Tl$_4$In$_2$Cr$_3$HfTi$_2$Se$_{16}$ (C2, monoclinic) by DFT (r2SCAN) -> shear modulus G 14 GPa, elastic modulus 36 GPa
silver gold tantalum selenide AgAu$_2$TaSe$_4$ (P$\bar{4}$2m, tetragonal) by r2SCAN+rVV10 -> shear modulus G 13 GPa, elastic modulus 35 GPa
CaFe$_4$(AsO$_4$)$_2$(SO$_4$)$_4$ (P1, triclinic) by r2SCAN+rVV10 -> shear modulus G 36 GPa, elastic modulus 89 GPa
Ni-Pt-Ga compound Ni$_2$PtGa$_3$ (Cmmm, orthorhombic) by DFT (PBEsol) -> shear modulus G 76 GPa, elastic modulus 196 GPa